First-principles data

| compound | space group | functional | result |
|---|---|---|---|
| Ba6AuScHf2Ge2O18 | I4/mmm | r2SCAN | density 7.71 g/cm³; energy above competing phases 55 meV/atom; cohesive energy 5.83 eV/atom |
| Ag2TaXeF11 | P1 | r2SCAN+rVV10 | density 5.43 g/cm³; energy above competing phases 54 meV/atom; cohesive energy 3.65 eV/atom |
| NiAuTe | Cm | r2SCAN+rVV10 | density 11.43 g/cm³; energy above competing phases 46 meV/atom; cohesive energy 3.83 eV/atom; states at Fermi level 0.41 per eV per atom |
| Ca2Al5F19 | C2/m | r2SCAN | density 3.05 g/cm³; energy above competing phases 24 meV/atom; cohesive energy 5.43 eV/atom |
| Na4Cd2SnSiS8 | P1 | r2SCAN+rVV10 | density 2.97 g/cm³; energy above competing phases 42 meV/atom; cohesive energy 3.50 eV/atom |
| LiFe4N4 | P2_1/m | r2SCAN | density 4.91 g/cm³; energy above competing phases 105 meV/atom; cohesive energy 4.51 eV/atom; states at Fermi level 0.24 per eV per atom |
| Li3Te2 | P4/nmm | r2SCAN | density 3.87 g/cm³; energy above competing phases 118 meV/atom; cohesive energy 2.81 eV/atom; states at Fermi level 0.10 per eV per atom |
| SrMn2Co2Al2Si2 | P4mm | r2SCAN | density 5.12 g/cm³; energy above competing phases 112 meV/atom; cohesive energy 4.18 eV/atom; states at Fermi level 0.37 per eV per atom |